First-principles data

Pd1 Pt3 Ta6 V6 (R3, No. 146)
functional: GGA-PBEsol
DOS within ~0.4 eV of E_F: 1.168 states/eV per atom

Pd2Ge (P4/nmm), -2.4% biaxial strain in the (001) plane
functional: PET-MAD-S 1.6 (machine-learned potential)
E_strain: 13.62 meV per atom
half-trace of the in-plane stress tensor (compression negative): -6.087 GPa